Relaxed structures from a DFT study of (CH3)3CNH2 adsorbed on Ru(0001) precovered with 1.3 PhEt per nm²

They can include metastable forms and reference structures, such as a clean host or a free molecule. Learned potentials proposed many of the starting structures, and made any amorphous part.

A slab (C20H31NRu100), relaxed in rev-vdW-DF2 with the first 50 atoms held:
152
Lattice="13.5531 0 0 -6.7765 11.7373 0 0 0 25" pbc="T T F"
Ru 0 1.565 6
Ru 2.711 1.565 6
Ru 5.421 1.565 6
Ru 8.132 1.565 6
Ru 10.842 1.565 6
Ru -1.355 3.912 6
Ru 1.355 3.912 6
Ru 4.066 3.912 6
Ru 6.777 3.912 6
Ru 9.487 3.912 6
Ru -2.711 6.26 6
Ru 0 6.26 6
Ru 2.711 6.26 6
Ru 5.421 6.26 6
Ru 8.132 6.26 6
Ru -4.066 8.607 6
Ru -1.355 8.607 6
Ru 1.355 8.607 6
Ru 4.066 8.607 6
Ru 6.776 8.607 6
Ru -5.421 10.955 6
Ru -2.711 10.955 6
Ru 0 10.955 6
Ru 2.711 10.955 6
Ru 5.421 10.955 6
Ru 1.355 0.782 8.138
Ru 4.066 0.782 8.138
Ru 6.777 0.782 8.138
Ru 9.487 0.782 8.138
Ru 12.198 0.782 8.138
Ru 0 3.13 8.138
Ru 2.711 3.13 8.138
Ru 5.421 3.13 8.138
Ru 8.132 3.13 8.138
Ru 10.843 3.13 8.138
Ru -1.355 5.477 8.138
Ru 1.355 5.477 8.138
Ru 4.066 5.477 8.138
Ru 6.777 5.477 8.138
Ru 9.487 5.477 8.138
Ru -2.711 7.825 8.138
Ru 0 7.825 8.138
Ru 2.711 7.825 8.138
Ru 5.421 7.825 8.138
Ru 8.132 7.825 8.138
Ru -4.066 10.172 8.138
Ru -1.355 10.172 8.138
Ru 1.355 10.172 8.138
Ru 4.066 10.172 8.138
Ru 6.777 10.172 8.138
Ru 5.424 1.562 10.248
Ru -0.005 6.259 10.247
Ru -0.002 1.564 10.277
Ru 2.709 1.57 10.276
Ru 8.122 1.566 10.273
Ru 10.841 1.559 10.285
Ru -1.354 3.917 10.28
Ru 1.349 3.918 10.288
Ru 4.064 3.911 10.262
Ru 6.782 3.905 10.271
Ru 9.487 3.911 10.274
Ru -2.705 6.258 10.282
Ru 2.714 6.266 10.273
Ru 5.42 6.259 10.266
Ru 8.134 6.261 10.283
Ru -4.068 8.609 10.279
Ru -1.355 8.604 10.29
Ru 1.363 8.601 10.274
Ru 4.072 8.608 10.268
Ru 6.78 8.613 10.281
Ru -5.421 10.956 10.267
Ru -2.704 10.961 10.282
Ru -0.002 10.959 10.264
Ru 2.708 10.958 10.268
Ru 5.431 10.953 10.278
Ru 1.333 0.795 12.323
Ru 9.523 0.764 12.33
Ru 12.181 0.799 12.329
Ru 0.003 3.079 12.348
Ru 2.688 3.126 12.331
Ru 10.812 3.095 12.332
Ru 4.095 5.497 12.322
Ru 6.775 5.519 12.327
Ru 9.438 5.471 12.336
Ru 2.773 7.848 12.346
Ru 5.409 7.79 12.325
Ru 8.146 7.795 12.332
Ru -4.055 10.149 12.32
Ru -1.362 10.171 12.331
Ru 1.401 10.173 12.321
Ru 4.041 10.177 12.318
Ru 4.044 0.777 12.381
Ru 5.427 3.166 12.363
Ru 8.161 3.155 12.352
Ru -1.403 5.434 12.449
Ru 1.381 5.47 12.364
Ru -2.753 7.849 12.356
Ru 0.007 7.854 12.359
Ru 6.787 10.171 12.42
Ru 6.816 0.735 12.454
C 6.716 2.401 14.393
C -1.347 6.961 14.394
C 5.72 0.157 14.494
C 4.383 0.734 14.523
C 4.247 2.163 14.49
C 5.409 3.018 14.5
C -0.185 4.801 14.467
C 1.106 5.47 14.505
C 1.135 6.907 14.48
C -0.084 7.671 14.492
C 6.907 0.971 14.593
C -1.429 5.525 14.597
N 6.479 10.039 14.641
H 10.879 2.935 14.716
H 7.577 3.042 14.659
H -0.189 3.737 14.748
H -2.25 7.536 14.671
H 6.287 9.031 14.739
H 1.552 10.221 14.724
H 5.559 10.501 14.709
H 1.318 0.499 14.765
H 3.285 2.595 14.794
H 2.065 7.41 14.779
H -4.361 9.911 14.832
H -0.982 10.845 14.808
H 9.04 0.927 14.858
H 5.329 4.024 14.917
H 1.953 4.935 14.943
H 10.012 5.348 14.937
H -0.079 8.666 14.938
H 3.586 0.14 14.971
C 8.135 0.554 15.386
C -2.599 5.013 15.42
C 0.78 0.249 15.701
H -0.173 0.802 15.683
C 10.901 3.513 15.665
C 1.514 10.807 15.668
H 8.471 8.624 15.816
C -4.911 9.712 15.771
C 7.324 10.481 15.802
H -1.785 3.158 16.244
H 9.989 3.246 16.22
H 2.463 10.609 16.188
H 0.696 10.415 16.292
H 8.107 1.099 16.352
H -2.56 5.532 16.399
H 1.38 0.602 16.554
H -4.277 10.005 16.622
C 6.554 10.157 17.091
H 5.591 10.691 17.116
H 6.354 9.077 17.166
H 7.134 10.46 17.976

A slab (C20H31NRu100), relaxed in rev-vdW-DF2 with the first 50 atoms held:
152
Lattice="13.5531 0 0 -6.7765 11.7373 0 0 0 25" pbc="T T F"
Ru 0 1.565 6
Ru 2.711 1.565 6
Ru 5.421 1.565 6
Ru 8.132 1.565 6
Ru 10.842 1.565 6
Ru -1.355 3.912 6
Ru 1.355 3.912 6
Ru 4.066 3.912 6
Ru 6.777 3.912 6
Ru 9.487 3.912 6
Ru -2.711 6.26 6
Ru 0 6.26 6
Ru 2.711 6.26 6
Ru 5.421 6.26 6
Ru 8.132 6.26 6
Ru -4.066 8.607 6
Ru -1.355 8.607 6
Ru 1.355 8.607 6
Ru 4.066 8.607 6
Ru 6.776 8.607 6
Ru -5.421 10.955 6
Ru -2.711 10.955 6
Ru 0 10.955 6
Ru 2.711 10.955 6
Ru 5.421 10.955 6
Ru 1.355 0.782 8.138
Ru 4.066 0.782 8.138
Ru 6.777 0.782 8.138
Ru 9.487 0.782 8.138
Ru 12.198 0.782 8.138
Ru 0 3.13 8.138
Ru 2.711 3.13 8.138
Ru 5.421 3.13 8.138
Ru 8.132 3.13 8.138
Ru 10.843 3.13 8.138
Ru -1.355 5.477 8.138
Ru 1.355 5.477 8.138
Ru 4.066 5.477 8.138
Ru 6.777 5.477 8.138
Ru 9.487 5.477 8.138
Ru -2.711 7.825 8.138
Ru 0 7.825 8.138
Ru 2.711 7.825 8.138
Ru 5.421 7.825 8.138
Ru 8.132 7.825 8.138
Ru -4.066 10.172 8.138
Ru -1.355 10.172 8.138
Ru 1.355 10.172 8.138
Ru 4.066 10.172 8.138
Ru 6.777 10.172 8.138
Ru -5.423 10.955 10.243
Ru -0.002 1.561 10.278
Ru 2.716 1.562 10.275
Ru 5.424 1.567 10.275
Ru 8.132 1.57 10.274
Ru 10.839 1.568 10.274
Ru -1.355 3.918 10.28
Ru 1.356 3.914 10.263
Ru 4.065 3.915 10.281
Ru 6.786 3.907 10.28
Ru 9.48 3.907 10.28
Ru -2.706 6.261 10.28
Ru 0.007 6.265 10.26
Ru 2.703 6.263 10.263
Ru 5.419 6.261 10.28
Ru 8.132 6.258 10.272
Ru -4.071 8.609 10.28
Ru -1.353 8.608 10.264
Ru 1.353 8.602 10.266
Ru 4.063 8.608 10.267
Ru 6.783 8.609 10.279
Ru 2.71 10.949 10.284
Ru -2.71 10.959 10.274
Ru 0.002 10.952 10.279
Ru 5.425 10.956 10.279
Ru 4.117 0.808 12.347
Ru 6.763 0.76 12.325
Ru 9.504 0.759 12.329
Ru -0.019 3.133 12.318
Ru 2.732 3.13 12.319
Ru 5.387 3.136 12.33
Ru 10.882 3.137 12.327
Ru -1.381 5.465 12.326
Ru 4.098 5.461 12.323
Ru 6.759 5.502 12.327
Ru 9.508 5.506 12.324
Ru -2.715 7.805 12.318
Ru 5.425 7.8 12.319
Ru -1.344 10.184 12.316
Ru 1.358 10.201 12.322
Ru 4.05 10.188 12.322
Ru 1.357 0.814 12.365
Ru 12.151 0.814 12.353
Ru 8.136 3.119 12.419
Ru 1.358 5.419 12.437
Ru 2.751 7.844 12.45
Ru 8.133 7.764 12.36
Ru 6.742 10.148 12.402
Ru -4.038 10.161 12.37
Ru -0.043 7.867 12.47
C 8.01 9.5 14.445
C -6.708 11.671 14.428
C 1.331 0.636 14.51
C 2.05 5.742 14.532
C 0.62 5.751 14.525
C -0.104 7.021 14.538
C 2.783 7.005 14.531
C 2.068 8.244 14.54
C -4.259 10.167 14.517
C 6.764 10.228 14.544
C -4.229 11.604 14.481
N 8.206 3.385 14.646
C 0.6 8.271 14.582
H 12.717 0.502 14.704
H 9.097 3.897 14.729
H 7.986 8.435 14.73
H 3.481 0.371 14.769
H 9.146 0.79 14.78
H 6.65 1.118 14.814
H 7.47 4.098 14.756
H 1.349 1.644 14.931
H 0.091 4.872 14.902
H 2.568 4.861 14.918
H -1.125 7 14.935
H 3.804 6.987 14.921
H 2.575 9.126 14.942
H -3.414 9.625 14.948
H 4.658 10.096 14.901
H 5.517 8.544 14.978
H 0.434 10.383 14.977
H -1.095 9.507 15.072
C -0.022 9.437 15.327
C 5.589 9.612 15.264
C 9.24 1.402 15.699
C 6.748 1.72 15.737
H 10.224 1.898 15.673
H 5.919 2.447 15.741
C 8.103 2.416 15.793
H 9.211 0.72 16.563
H 6.631 1.047 16.601
C 0.155 9.304 16.846
C 5.687 9.747 16.79
C 8.228 3.226 17.093
H 9.195 3.751 17.137
H 1.222 9.267 17.117
H 5.727 10.805 17.089
H 7.423 3.975 17.166
H -0.319 8.384 17.22
H 6.595 9.254 17.171
H 4.817 9.285 17.28
H -0.299 10.16 17.369
H 8.158 2.564 17.968

A slab (C20H31NRu100), relaxed in rev-vdW-DF2 with the first 50 atoms held:
152
Lattice="13.5531 0 0 -6.7765 11.7373 0 0 0 25" pbc="T T F"
Ru 0 1.565 6
Ru 2.711 1.565 6
Ru 5.421 1.565 6
Ru 8.132 1.565 6
Ru 10.842 1.565 6
Ru -1.355 3.912 6
Ru 1.355 3.912 6
Ru 4.066 3.912 6
Ru 6.777 3.912 6
Ru 9.487 3.912 6
Ru -2.711 6.26 6
Ru 0 6.26 6
Ru 2.711 6.26 6
Ru 5.421 6.26 6
Ru 8.132 6.26 6
Ru -4.066 8.607 6
Ru -1.355 8.607 6
Ru 1.355 8.607 6
Ru 4.066 8.607 6
Ru 6.776 8.607 6
Ru -5.421 10.955 6
Ru -2.711 10.955 6
Ru 0 10.955 6
Ru 2.711 10.955 6
Ru 5.421 10.955 6
Ru 1.355 0.782 8.138
Ru 4.066 0.782 8.138
Ru 6.777 0.782 8.138
Ru 9.487 0.782 8.138
Ru 12.198 0.782 8.138
Ru 0 3.13 8.138
Ru 2.711 3.13 8.138
Ru 5.421 3.13 8.138
Ru 8.132 3.13 8.138
Ru 10.843 3.13 8.138
Ru -1.355 5.477 8.138
Ru 1.355 5.477 8.138
Ru 4.066 5.477 8.138
Ru 6.777 5.477 8.138
Ru 9.487 5.477 8.138
Ru -2.711 7.825 8.138
Ru 0 7.825 8.138
Ru 2.711 7.825 8.138
Ru 5.421 7.825 8.138
Ru 8.132 7.825 8.138
Ru -4.066 10.172 8.138
Ru -1.355 10.172 8.138
Ru 1.355 10.172 8.138
Ru 4.066 10.172 8.138
Ru 6.777 10.172 8.138
Ru 5.422 1.565 10.243
Ru -0.005 6.26 10.248
Ru -0.002 1.564 10.278
Ru 2.71 1.57 10.28
Ru 8.124 1.568 10.273
Ru 10.843 1.559 10.284
Ru -1.354 3.917 10.28
Ru 1.349 3.918 10.288
Ru 4.062 3.914 10.261
Ru 6.78 3.905 10.273
Ru 9.486 3.911 10.276
Ru -2.705 6.258 10.283
Ru 2.714 6.266 10.272
Ru 5.42 6.258 10.267
Ru 8.133 6.259 10.285
Ru -4.068 8.608 10.278
Ru -1.355 8.604 10.289
Ru 1.361 8.604 10.277
Ru 4.072 8.608 10.269
Ru 6.779 8.612 10.281
Ru -5.422 10.956 10.267
Ru -2.704 10.958 10.281
Ru -0.003 10.959 10.264
Ru 2.707 10.957 10.267
Ru 5.431 10.953 10.278
Ru 1.335 0.797 12.324
Ru 9.527 0.76 12.327
Ru 12.181 0.799 12.33
Ru 0.003 3.08 12.346
Ru 2.69 3.132 12.333
Ru 10.815 3.095 12.334
Ru 4.096 5.501 12.323
Ru 6.776 5.513 12.33
Ru 9.441 5.471 12.337
Ru 5.411 7.789 12.325
Ru 8.147 7.795 12.332
Ru 2.77 7.85 12.349
Ru -4.062 10.147 12.32
Ru -1.362 10.17 12.337
Ru 1.399 10.172 12.319
Ru 4.036 10.176 12.32
Ru 4.042 0.772 12.37
Ru 6.823 0.752 12.424
Ru 8.166 3.148 12.354
Ru 5.421 3.167 12.369
Ru -1.397 5.436 12.444
Ru 1.383 5.471 12.365
Ru -2.753 7.854 12.356
Ru 0.006 7.859 12.363
Ru 6.785 10.171 12.421
C 5.576 0.126 14.449
C 6.781 2.272 14.416
C -1.311 7.004 14.401
C 4.302 0.819 14.512
C 4.302 2.259 14.485
C 5.532 3.003 14.51
C -0.188 4.821 14.471
C 1.113 5.468 14.507
C 1.169 6.904 14.477
C -0.037 7.691 14.499
C 6.837 0.829 14.559
C -1.419 5.566 14.593
N 6.488 10.012 14.642
H 7.698 2.827 14.686
H 10.872 2.987 14.723
H -2.205 7.591 14.68
H 6.35 8.994 14.732
H 5.546 10.424 14.719
H -1.205 10.803 14.75
H 1.197 0.561 14.782
H 3.379 2.773 14.787
H -0.21 3.758 14.755
H 2.108 7.391 14.77
H -4.349 10.034 14.813
H 5.543 4.013 14.926
H 1.952 4.92 14.944
H 10.016 5.409 14.919
H -0.005 8.69 14.941
H 3.456 0.303 14.966
H 8.937 0.67 14.975
H 1.296 10.872 15.025
C 7.988 0.203 15.309
C -2.601 5.07 15.412
C 0.684 0.266 15.718
H -0.3 0.764 15.713
C 10.885 3.572 15.668
H -4.986 8.698 15.79
C -4.879 9.795 15.754
C 7.315 10.487 15.803
H 9.963 3.316 16.212
H -1.812 3.215 16.263
H -2.567 5.596 16.388
H 1.268 0.644 16.572
H -4.255 10.116 16.603
C 7.838 0.341 16.83
H 7.792 1.401 17.126
C 6.575 10.104 17.093
H 5.583 10.58 17.131
H 6.44 9.013 17.158
H 0.139 11.591 17.182
H 1.912 11.616 17.352
H 7.144 10.43 17.977

A slab (C20H31NRu100), relaxed in rev-vdW-DF2 with the first 50 atoms held:
152
Lattice="13.5531 0 0 -6.7765 11.7373 0 0 0 25" pbc="T T F"
Ru 0 1.565 6
Ru 2.711 1.565 6
Ru 5.421 1.565 6
Ru 8.132 1.565 6
Ru 10.842 1.565 6
Ru -1.355 3.912 6
Ru 1.355 3.912 6
Ru 4.066 3.912 6
Ru 6.777 3.912 6
Ru 9.487 3.912 6
Ru -2.711 6.26 6
Ru 0 6.26 6
Ru 2.711 6.26 6
Ru 5.421 6.26 6
Ru 8.132 6.26 6
Ru -4.066 8.607 6
Ru -1.355 8.607 6
Ru 1.355 8.607 6
Ru 4.066 8.607 6
Ru 6.776 8.607 6
Ru -5.421 10.955 6
Ru -2.711 10.955 6
Ru 0 10.955 6
Ru 2.711 10.955 6
Ru 5.421 10.955 6
Ru 1.355 0.782 8.138
Ru 4.066 0.782 8.138
Ru 6.777 0.782 8.138
Ru 9.487 0.782 8.138
Ru 12.198 0.782 8.138
Ru 0 3.13 8.138
Ru 2.711 3.13 8.138
Ru 5.421 3.13 8.138
Ru 8.132 3.13 8.138
Ru 10.843 3.13 8.138
Ru -1.355 5.477 8.138
Ru 1.355 5.477 8.138
Ru 4.066 5.477 8.138
Ru 6.777 5.477 8.138
Ru 9.487 5.477 8.138
Ru -2.711 7.825 8.138
Ru 0 7.825 8.138
Ru 2.711 7.825 8.138
Ru 5.421 7.825 8.138
Ru 8.132 7.825 8.138
Ru -4.066 10.172 8.138
Ru -1.355 10.172 8.138
Ru 1.355 10.172 8.138
Ru 4.066 10.172 8.138
Ru 6.777 10.172 8.138
Ru 8.129 1.567 10.243
Ru -0.001 6.26 10.246
Ru 0.001 1.563 10.279
Ru 2.712 1.565 10.283
Ru 5.425 1.567 10.275
Ru 10.84 1.567 10.28
Ru -1.35 3.914 10.288
Ru 1.353 3.915 10.277
Ru 4.065 3.912 10.274
Ru 6.78 3.905 10.276
Ru 9.484 3.908 10.265
Ru -2.713 6.263 10.277
Ru 2.708 6.26 10.278
Ru 5.424 6.258 10.284
Ru 8.13 6.259 10.271
Ru -4.072 8.612 10.275
Ru -1.36 8.608 10.273
Ru 1.357 8.598 10.29
Ru 4.069 8.607 10.276
Ru 6.777 8.615 10.28
Ru -5.423 10.956 10.276
Ru -2.707 10.955 10.27
Ru -0.001 10.952 10.261
Ru 2.707 10.951 10.273
Ru 5.426 10.953 10.271
Ru 1.369 0.806 12.334
Ru 4.042 0.769 12.33
Ru 12.215 0.793 12.321
Ru 2.744 3.091 12.332
Ru 10.855 3.121 12.34
Ru 4.114 5.469 12.332
Ru 6.771 5.517 12.332
Ru 9.464 5.513 12.322
Ru 5.408 7.8 12.329
Ru 8.145 7.794 12.325
Ru -2.759 7.855 12.343
Ru 4.063 10.15 12.318
Ru -4.034 10.175 12.332
Ru -1.392 10.183 12.323
Ru 1.369 10.159 12.332
Ru 6.749 0.761 12.372
Ru 9.514 0.762 12.366
Ru -0.002 3.078 12.354
Ru 5.384 3.152 12.353
Ru 8.136 3.18 12.421
Ru 1.403 5.45 12.412
Ru -1.386 5.465 12.367
Ru -0.006 7.857 12.368
Ru 2.763 7.852 12.359
Ru 6.785 10.177 12.423
C 6.881 2.385 14.43
C 9.344 2.394 14.438
C 0.088 4.777 14.428
C 1.343 6.896 14.435
C 8.118 0.235 14.485
C 6.863 0.938 14.513
C 9.37 0.945 14.51
C -1.169 5.495 14.507
C -1.139 6.935 14.478
C 0.107 7.652 14.509
C 8.11 3.145 14.558
C 1.365 5.452 14.553
H 5.949 2.909 14.707
H 10.271 2.915 14.729
H 0.07 3.71 14.71
H 2.268 7.425 14.719
H 6.649 8.909 14.711
N 6.613 9.938 14.652
H -2.05 7.474 14.771
H 5.618 10.177 14.768
H -4.232 10.443 14.813
H 1.351 10.915 14.781
H 5.983 0.447 14.937
H 10.248 0.459 14.941
H 1.016 0.693 14.865
H 0.129 8.653 14.947
H 2.562 3.719 14.97
H -2.032 4.997 14.956
H 7.211 5.041 15.007
H 8.973 5.062 14.995
H 3.453 5.246 15.004
C 8.101 4.454 15.31
C 2.493 4.777 15.296
H -4.653 8.941 15.682
C -4.72 10.04 15.721
C 0.525 0.293 15.771
H 13.031 0.641 15.761
C 7.384 10.508 15.81
H -4.152 10.398 16.593
H 1.028 0.722 16.652
C 8.111 4.254 16.831
C 2.31 4.847 16.818
H 1.376 4.352 17.127
H 6.77 8.875 17.128
C 6.737 9.976 17.099
H 7.227 3.686 17.159
H 9.006 3.699 17.151
H 2.268 5.891 17.163
H 5.683 10.291 17.169
H 3.145 4.35 17.335
H 8.106 5.223 17.354
H 7.266 10.357 17.984
